MoCp(CO)2(NO) adsorbed on Mo(111) by detailed balance with unit sticking on rev-vdW-DF2 (remark: this method missed its lab check on binding energies) -> log₁₀ of the desorption rate coefficient in s⁻¹ at 200 °C -38.6, log₁₀ of the desorption rate coefficient in s⁻¹ at 300 °C -28.3, log₁₀ of the desorption rate coefficient in s⁻¹ at 400 °C -21.1